Calculated properties

| Compound | Theory | Remark | Segregation energy relative to the same defect in bulk TiN (negative = favourable) [eV] |
|---|---|---|---|
| diffusion of the N vacancy along the Σ17 (410)[001] symmetric tilt grain boundary in rock-salt TiN | RPBE | not checked against measurements | 0.26 |